{"formula": "alpha-cristobalite SiO2 (101) surface, single silanol coverage 4.9 /nm²", "case": "reaction O-Sn(NMe2)3* → O-SnH(NMe2)2* + MeN=CH2 (β-hydride elimination; following O-H* + Sn(NMe2)4 → O-Sn(NMe2)3* + HNMe2; the grafted Sn is bonded to one O of the surface), 1.63 nm² supercell", "xc": "r2SCAN+rVV10", "remark": "not checked against measurements; other bonds change too", "reverse barrier (from the adsorbed products) [eV]": 1.70}
{"formula": "amorphous HfO2 film surface with an areal OH density of 6.7/nm²", "case": "reaction [C4H9S]* + HfCp2Cl2 → Cl* + [C4H9S]Hf(C5H5)2Cl (HfCp2Cl2 = dichlorobis(cyclopentadienyl)hafnium) at a full inhibitor layer of butanethiol (bound by BuSH + OH* → C4H9S* + H2O; 3.3 per nm²), less one molecule per cell,, surface cell area 1.19 nm²", "xc": "r2SCAN+rVV10", "remark": "not checked against measurements; from a constrained structure, not a true saddle; one patch of a glass that a learned potential made; the constraint may raise the top; the products lie above the transition state", "transition-state energy (relative to the separated reactants) [eV]": 0.15}
{"formula": "the reaction CH2N* → HCN* + H* on Al-terminated Al3Ti(110)", "xc": "r2SCAN+rVV10//rev-vdW-DF2", "remark": "the same calculation in rev-vdW-DF2 missed its lab check", "activation barrier from the adsorbed reactant [eV]": 1.26}
{"formula": "the aqueous cleavage of the Si-N bond of Si(NH2)2(OH)-NHSiH3 (a cluster model of silicon nitride) by OH⁻ with N(CH3)4⁺", "case": "3 further explicit waters, etchant at 1 mol/L, its parts already together, associative path", "xc": "ωB97M-V/C-PCM//B3LYP-D4", "remark": "this method missed its lab check; ωB97M-V's Si-N barriers are far below those from measured etch rates", "Gibbs energy barrier at 25 °C (largest rise from the reactants or any minimum reached first) [kJ/mol]": 60.0, "log10 of the Eyring rate per bond in s⁻¹ (25 °C, 1 mol/L of preassociated etchant)": 2.3}
{"formula": "clean p(2×2) Si(100) with tilted (buckled) surface dimers and adsorbed SF6", "case": "coverage 0.85 per nm², reacted: split into SF3 (on Si) and 3 × F (on Si), 3 S-F bonds opened", "xc": "ωB97M-V//r2SCAN+rVV10", "remark": "the same calculation in r2SCAN+rVV10 missed its lab check; other products may be lower", "reactive adsorption energy from the gas (negative if exothermic) [eV]": -9.40}
{"formula": "Ti(NH)Br2(ads) → TiNBr2(ads) + H(ads) on TiN(100) with mixed N/Ti termination", "xc": "harmonic transition-state theory on optB88-vdW//rev-vdW-DF2", "remark": "the same calculation in rev-vdW-DF2 missed its lab check on barriers", "log10 of the forward rate constant in s⁻¹ (200 °C)": -0.3, "log10 of the forward rate constant in s⁻¹ (300 °C)": 1.9, "log10 of the forward rate constant in s⁻¹ (400 °C)": 3.5, "log10 of the backward rate constant in s⁻¹ (300 °C, per site at unit coverages)": 7.1}
{"formula": "Na + Nb system (two neutral atoms in free space)", "case": "lowest electronic state found, relative to the separated-atom limit", "xc": "scalar-relativistic Hartree-Fock", "remark": "not checked against measurements", "interaction energy (0.5 Å apart) [eV]": 929.2, "interaction energy (0.6 Å apart) [eV]": 515.7, "interaction energy (0.7 Å apart) [eV]": 300.0, "interaction energy (0.8 Å apart) [eV]": 187.3, "interaction energy (0.9 Å apart) [eV]": 124.6, "interaction energy (1 Å apart) [eV]": 86.50}
{"formula": "GaAs (F-43m) with Zn on 3.7% of the Ga sites (8.1×10²⁰ cm⁻³)", "case": "periodic array of neutral dopants, at the undoped r2SCAN lattice, no spin-orbit coupling", "xc": "DFT (r2SCAN)", "remark": "not checked against measurements", "shift of the valence band edge on doping (aligned at the host's cores) [eV]": 0.094, "spectral weight kept by the valence band edge [%]": 97, "share of the valence band edge on Zn [%]": 2.5, "shift of the conduction band edge on doping (aligned at the host's cores) [eV]": 0.063, "spectral weight kept by the conduction band edge [%]": 97, "share of the conduction band edge on Zn [%]": 0.5}
{"formula": "the gas-phase reaction SeH(NEt2) → SeH(NHEt) + C2H4", "xc": "transition-state theory on PBE0-D3(BJ)", "remark": "not checked against measurements", "log10 of the high-pressure rate constant in s⁻¹ (200 °C)": -15.6, "log10 of the high-pressure rate constant in s⁻¹ (300 °C)": -10.4, "log10 of the high-pressure rate constant in s⁻¹ (400 °C)": -6.8}
{"formula": "amorphous In-Ga-Zn oxide (In:Ga:Zn = 2:1:1)", "case": "In atom (bonded to 6 O; 2.69 Å from the defect) at interstitial H (charge -1; as a hydroxyl; nearest metals Zn at 2.3 Å, In at 2.6 Å, In at 2.7 Å, In at 3.0 Å and In at 3.0 Å)", "xc": "DFT (r2SCAN)", "remark": "such values missed their lab check, which had only other elements; a learned potential made the glass; it may ionize in a larger cell; metals trap two of the electrons, and in HSE06 such forms are almost never as stable as charge +1; the sign means little, as η is near 1", "quadrupole coupling C_Q of ¹¹⁵In [MHz]": -123, "field-gradient asymmetry η": 0.97}
{"formula": "amorphous In-Zn-O with In:Zn = 5:1", "case": "O atom (bonded to 2 In and 2 Zn; 3.60 Å from the defect) at an O vacancy (charge +2; the missing O was bonded to 4 In; nearest metals In at 2.1 Å, In at 2.2 Å, In at 2.4 Å, In at 2.8 Å and In at 3.6 Å)", "xc": "HSE06 on r2SCAN geometries", "remark": "such values missed their lab check; a learned potential made the glass", "quadrupole coupling C_Q of ¹⁷O [MHz]": -4.06}
{"formula": "underdense amorphous InGaZnO4 of density 4.75 g/cm³", "case": "H atom (neighbours Ga at 1.66 Å (which has 3 O), In at 1.98 Å (3 O); nearest O at 2.77 and 2.80 Å) at an O vacancy holding one H (charge 0; as H on metal; the missing O was bonded to 2 In and 1 Ga; nearest metals Ga at 1.8 Å, In at 2.0 Å, In at 3.0 Å, Zn at 3.1 Å and In at 3.8 Å)", "xc": "LAK on r2SCAN geometries", "remark": "not checked against measurements; a learned potential made the glass; this form is never the stable one in HSE06", "isotropic ¹H hyperfine coupling [MHz]": 6.3, "principal ¹H hyperfine value (smallest in size) [MHz]": 4.6, "principal ¹H hyperfine value (middle in size) [MHz]": 4.7, "principal ¹H hyperfine value (largest in size) [MHz]": 9.5}
{"formula": "the gas-phase dissociation Hf(OEt)3 → Hf(OEt)2 + OEt", "xc": "PBE0-D3(BJ)//ωB97X-D3(BJ)", "remark": "not checked against measurements; a structure keeps a stray imaginary mode", "bond dissociation energy at 0 K [eV]": 4.82}
{"formula": "aqueous cleavage of the Si-N bond of Si(NH2)2(OH)-NHSiH3 (a cluster model of silicon nitride) by NH2OH (by its O)", "case": "3 extra explicit H2O, [etchant] = 1 M, associative pathway", "xc": "ωB97M-V/C-PCM//B3LYP-D4", "remark": "this method missed its lab check; in ωB97M-V/SMD it lies below a neighboring minimum, so is no barrier from that side", "Gibbs energy of the second transition state relative to the separated reactants (H transfer, 25 °C) [kJ/mol]": 33.0}
{"formula": "unsupported (100) nanosheet comprising 8 cationic layers of m-Hf0.5Zr0.5O2 (P21/c)", "case": "alternating Hf and Zr planes, bare surfaces", "xc": "HSE06 on r2SCAN+rVV10 geometries", "remark": "not checked against measurements; the k-mesh can miss a band edge", "ionisation energy (mean of both faces) [eV]": 8.24, "electron affinity (mean of both faces) [eV]": 3.20, "calculated band gap (counting any surface states) [eV]": 5.04}
{"formula": "HF-induced splitting of GeF3-OGe(OH)3 (GeO2 model cluster) at its Ge–O bond under aqueous conditions", "case": "with 3 extra explicit water molecules and 1 M etchant, via an associative route other than the lowest route identified", "xc": "LC-ωPBE-D3(BJ)/SMD//B3LYP-D4", "remark": "this method missed its lab check; rough, as a constrained structure stands in for a saddle", "Gibbs energy barrier at 25 °C (largest rise from the reactants or any minimum reached first) [kJ/mol]": 33.9}
{"formula": "wurtzite ZnO", "sg": "P63mc", "case": "vacancy of O next to a vacancy of O, charge +1, spin 1/2, about C1 symmetry, nucleus: Zn with 3 O at 1.93 to 1.94 Å, 3.35 Å from the atom with the most spin", "xc": "PBEsol on HSE06 geometries", "remark": "this charge is never the stable one", "quadrupole coupling eQVzz/h of ⁶⁷Zn [MHz]": 45.3, "net spin on the atom (in its Voronoi cell) [electrons]": 0.132}
{"formula": "Be + Ne system (two neutral atoms in free space)", "case": "lowest electronic state found, relative to the separated-atom limit", "xc": "scalar-relativistic PBE0", "remark": "not checked against measurements", "interaction energy (0.25 Å apart) [eV]": 638.7, "interaction energy (0.3 Å apart) [eV]": 439.9, "interaction energy (0.35 Å apart) [eV]": 322.4, "interaction energy (0.4 Å apart) [eV]": 247.5, "interaction energy (0.45 Å apart) [eV]": 190.9, "interaction energy (0.5 Å apart) [eV]": 144.6}
{"formula": "amorphous In-Ga-O with In:Ga = 3:1", "case": "Ga atom (bonded to 4 O at 1.81 to 1.89 Å) (the higher in coupling of 2 such), melt-quench model no. 1, without defects", "xc": "DFT (r2SCAN)", "remark": "such values missed their lab check; a learned potential made the glass", "quadrupole coupling C_Q of ⁷¹Ga [MHz]": 19.0, "field-gradient asymmetry η": 0.56}
{"formula": "Ru(0001) (clean surface)", "case": "C atom (bonded to H, 2 C and Ru, and to 3 Ru of the surface) of intact adsorbed Ru(EtCp)2, surface coverage 0.99 nm⁻²", "xc": "r2SCAN ΔSCF on r2SCAN+rVV10 geometries", "remark": "its lab check passed, but had no case like this; at best metastable, as a reacted form is lower", "core-level C 1s binding energy (from the Fermi level, calibrated to one measured line) [eV]": 285.64}
{"formula": "a-InGaZnO (In:Ga:Zn = 4:2:3)", "case": "Zn atom (with a share of the trapped electrons; neighbours O at 1.91, 1.91 and 2.11 Å; nearest metal In at 2.70 Å; 3.77 Å from the defect) at interstitial H (charge -1; as a hydroxyl; nearest metals In at 2.4 Å, In at 2.5 Å, Ga at 2.9 Å, Ga at 2.9 Å and In at 3.1 Å)", "xc": "LAK on r2SCAN geometries", "remark": "such values missed their lab check; a learned potential made the glass; it may ionize in a larger cell; metals trap two of the electrons, and in HSE06 such forms are almost never as stable as charge +1; includes a lasting rearrangement of the glass", "quadrupole coupling C_Q of ⁶⁷Zn [MHz]": -28.5, "field-gradient asymmetry η": 0.11}
{"formula": "the gas-phase ligand exchange Rh(CH2CHCH2)3 + AlH(CH3)2 → RhH(CH2CHCH2)2 + Al(CH2CHCH2)(CH3)2", "xc": "PBE0-D3(BJ)//ωB97X-D3(BJ)", "remark": "not checked against measurements", "reaction enthalpy at 298 K [kJ/mol]": 1.6}
{"formula": "amorphous In-Ga-Zn oxide (In:Ga:Zn = 2:1:2)", "case": "In atom (bonded to 6 O; to 5 O without the defect; 2.75 Å from the defect) at interstitial H (charge -1; as a hydroxyl; nearest metals Zn at 2.3 Å, Zn at 2.4 Å, In at 2.5 Å, In at 2.7 Å and In at 3.3 Å)", "xc": "DFT (r2SCAN)", "remark": "such values missed their lab check, which had only other elements; a learned potential made the glass; metals trap two of the electrons, and in HSE06 such forms are almost never as stable as charge +1; includes a lasting rearrangement of the glass", "quadrupole coupling C_Q of ¹¹⁵In [MHz]": 182, "field-gradient asymmetry η": 0.56}
{"formula": "a-InGaZnO (In:Ga:Zn = 1:1:4)", "case": "In atom (neighbours O at 2.09, 2.11, 2.12, 2.13 and 2.21 Å; nearest metal Zn at 2.98 Å; 3.13 Å from the defect) at interstitial H (charge 0; as H on metal; nearest metals Zn at 1.8 Å, Zn at 1.8 Å, Ga at 3.1 Å, In at 3.1 Å and Zn at 3.2 Å)", "xc": "DFT (r2SCAN)", "remark": "a learned potential made the glass; the structure isn't a minimum in HSE06; this form is never the stable one in HSE06", "net s spin on the atom (in its PAW sphere) [electrons]": -0.002, "net p spin on the atom (in its PAW sphere) [electrons]": -0.002, "net d spin on the atom (in its PAW sphere) [electrons]": 0.000}
{"formula": "TaO(OH)2-NHTaO(OH)2 + H3PO4 reaction in water (Ta–N cleavage, cluster model of an oxidized Ta nitride surface)", "case": "alternative path (not the lowest found) with the incoming ligand adding to the metal first, 3 extra explicit waters, 1 M etchant", "xc": "ωB97M-V/C-PCM//B3LYP-D4", "remark": "this method missed its lab check; the metal has fewer neighbors than in many solids, so may react far more easily than its film; the metal may hold too few waters; ωB97M-V's barriers on metals are below measured ones; forms with a further bridge, which can be much lower, were left out", "Gibbs energy barrier at 25 °C (largest rise from the reactants or any minimum reached first) [kJ/mol]": 91.4}
{"formula": "BN", "sg": "F-43m", "case": "in tension along [111], other stresses relaxed", "xc": "DFT (r2SCAN)", "shortest B-N distance (among the unstrained crystal's neighbours, at the highest stress) [Å]": 1.55, "longest B-N distance (among the unstrained crystal's neighbours, at the highest stress) [Å]": 1.78}
{"formula": "SiHCl adspecies on the Si termination of NbSi2(10-12)", "xc": "rev-vdW-DF2", "remark": "this method missed its lab check", "formation energy (against SiH4(g), HCl(g) and H2(g)) [eV]": -1.72}
{"formula": "Mo(110) with a terrace F coverage of 3.6 nm⁻²", "case": "etch step *MoF + *F → MoF2(g) (the Mo is an adatom, and takes F from the terrace), 1.12 nm² supercell", "xc": "rev-vdW-DF2//r2SCAN+rVV10", "remark": "not checked against measurements; the open-shell product is less sure", "reaction energy (to the separated products) [eV]": 5.30, "desorption energy of the gaseous product [eV]": 5.11, "desorption energy of the gaseous product (from its lowest adsorbed form found) [eV]": 5.56}
{"formula": "gas-phase dissociation Mo(NtBu)2Cl → Mo(NtBu)2 + Cl", "xc": "B2GP-PLYP-D3(BJ)//ωB97X-D3(BJ)", "remark": "not checked against measurements; spin-contaminated; a ground state's spin is unsure", "bond dissociation energy at 0 K [eV]": 4.81}
{"formula": "amorphous Ta2O5 with 4.7 OH per nm²", "case": "reaction O-H* + Ru(EtCp)2 → O-Ru(EtCp)* + EtCpH (Ru(EtCp)2 = bis(ethylcyclopentadienyl)ruthenium) at a full inhibitor layer of bis(dimethylamino)dimethylsilane (bound by SiMe2(NMe2)2 + H* → SiC4H12N* + C2H7N; 3.1 per nm²), less one molecule per cell,, 1.27 nm² cell, gas at 10 Pa", "xc": "transition-state theory on optB88-vdW//r2SCAN+rVV10", "remark": "not checked against measurements; no saddle was found; one patch of a glass that a learned potential made; the products lie above the transition state; the slab has a lower form; with estimated vibrations", "log10 of the reaction probability per collision (250 °C)": -17.1}
{"formula": "surface reaction CH3NC* + O* ⟶ CH2NC* + OH* on the Cu(111) slab", "xc": "RPBE//rev-vdW-DF2", "activation barrier from the separately adsorbed reactants [eV]": 0.72}
{"formula": "amorphous In-Ga-O with In:Ga = 2:1", "case": "O atom (bonded to 2 In and 1 Ga; 3.38 Å from the defect) at an O vacancy (charge 0; the missing O was bonded to 1 In and 2 Ga; nearest metals In at 1.7 Å, Ga at 1.8 Å, Ga at 2.5 Å, Ga at 3.3 Å and In at 3.4 Å)", "xc": "LAK on r2SCAN geometries", "remark": "such values missed their lab check; a learned potential made the glass; includes a lasting rearrangement of the glass", "quadrupole coupling C_Q of ¹⁷O [MHz]": 3.44}